DFT results

| crystal | symmetry | case | lab value | method | result |
|---|---|---|---|---|---|
| Lu₂SiO₅ | #14 | - | Lu2SiO5 (C2/c): density 7.4 g/cm³ (Ce-activated scintillator) | r²SCAN | ρ_calc 7.83 g/cm3; energy relative to competing phases 19 meV per atom; cohesive energy 7.04 eV/atom |
| SiC₃ | #186 | - | - | r²SCAN, of the electrons alone, at long wavelengths | birefringence Δn 0.842; index of refraction 2.425 |
| La₄IrO₇ | #12 | - | - | r²SCAN, from the optical spectrum | plasma frequency of the conduction electrons 2.04 eV |
| Ta₂GaC MAX phase | #194 | spin-orbit: if heavy | - | the bands' velocities (r²SCAN, with PBEsol's spin-orbit correction) | plasma frequency (r2SCAN, with any SOC correction) 4.86 eV |
| spinel MgRh₂O₄ | #227 | temperature: 300 | - | r²SCAN | κ_L along c at 300 K (r2SCAN-BTE) 55.90 W m-1 K-1 |
| Na₂SrN₆ | #71 | - | - | r²SCAN | ΔE_f -0.2 eV/atom |
| Bi4As4O11S | Pc | (12-1) surface | - | r²SCAN+D4 | surface energy σ 0.6 J/m² |
| (0001) Y₂N surface | #166 | - | - | r²SCAN+rVV10 | surface energy σ 1.2 J/m² |
| PbInSeI | #160 | temperature: 300 | - | Boltzmann equation in PET-MAD, on a structure that the potential relaxed and DFT didn't | wave-like tunneling fraction of κ_L at 300 K from the Boltzmann transport equation with a machine learning potential 17.00 %; four-phonon scattering fraction for heat-carrying phonons at 300 K (BTE, MLIP) 12.0 %; Λ_50 at 300 K (phonon BTE, MLIP) 8.3 nm; lattice thermal conductivity κ_a at 300 K (Boltzmann transport, ML potential) 0.76 W m-1 K-1; MLIP-BTE κ_l ∥ b at 300 K 0.76 W m-1 K-1; c-axis κ_lat at 300 K from Boltzmann transport with a machine-learned force field 0.61 W m-1 K-1 |
| In4SnTe4 | I-4 | temperature: 600, bands: hse06, carriers: electrons, doping: 19 | - | strained cells' stresses (r²SCAN+rVV10) | AMSET input longitudinal modulus 47 GPa |
| Sr₂CdTeO₆ | #14 | - | - | an optimally tuned hybrid (PBE-based, with a spin-orbit correction) | calculated E_g,dir − E_g,fund (OT hybrid functional) 0.04 eV |
| Sc3HfTiN5 | R3m | - | - | GGA-PBEsol | ΔE_f -2.0 eV/atom |
| Ga3SiAs3 | R3 | - | - | DD-r²SCANH with spin-orbit coupling | smallest vertical gap relative to the band gap E_g, both from DD-r2SCANH 0.00 eV |
| alpha-GeSe | Pnma | - | band gap 1.1 eV (orthorhombic distorted rocksalt) | TASK | calculated band-gap energy 1.4 eV |
| CsVSe₂ | #2 | - | - | r²SCAN | ΔE_f -1.2 eV/atom |
| HfW₂O₈ | #15 | - | - | r²SCAN+rVV10 | G-modulus 54 GPa; elastic modulus 142 GPa |